Crystal, System, Method, Remark, Result
amorphous oxide of In and Zn in the atomic ratio 1:2, "Zn atom (bonded to 4 O; to 5 O without the defect; 3.71 Å from the defect) at an O vacancy holding one H (charge +1; as H on metal; the missing O was bonded to 2 In and 2 Zn; nearest metals Zn at 1.9 Å, In at 2.0 Å, Zn at 2.3 Å, In at 2.4 Å and Zn at 3.3 Å)", LAK on r²SCAN geometries, such values missed their lab check; a learned potential made the glass, quadrupole coupling C_Q of ⁶⁷Zn 14.5 MHz
amorphous oxide of Ga and Zn in the atomic ratio 1:5, "Zn atom (bonded to 4 O at 1.95 to 2.08 Å) (the lower in coupling of 2 such), defect-free, quenched sample 5", r²SCAN with semicore states, such values missed their lab check; a learned potential made the glass, quadrupole coupling C_Q of ⁶⁷Zn 12.4 MHz
amorphous Ga-Zn oxide (Ga:Zn = 1:1), "Zn atom (bonded to 4 O; 3.25 Å from the defect) at an O vacancy holding two H (charge 0; as two H on metals; the missing O was bonded to 1 Ga and 2 Zn; nearest metals Ga at 1.8 Å, Zn at 2.0 Å, Zn at 2.1 Å, Zn at 2.8 Å and Zn at 3.7 Å)", DFT-r2SCAN, such values missed their lab check; a learned potential made the glass, quadrupole coupling C_Q of ⁶⁷Zn -23.6 MHz; field-gradient asymmetry η 0.78
amorphous oxide of Ga and Zn in the atomic ratio 1:2, "Zn atom (with a share of the trapped electrons; neighbours O at 2.01 and 2.05 Å; nearest metal Zn at 2.43 Å; 2.66 Å from the defect) at interstitial H (charge -1; as a hydroxyl; nearest metals Ga at 2.5 Å, Zn at 2.6 Å, Ga at 2.7 Å, Zn at 2.7 Å and Zn at 2.7 Å)", HSE06 on r²SCAN geometries, "such values missed their lab check; a learned potential made the glass; metals trap two of the electrons, and in HSE06 such forms are almost never as stable as charge +1", quadrupole coupling C_Q of ⁶⁷Zn 34.5 MHz; field-gradient asymmetry η 0.27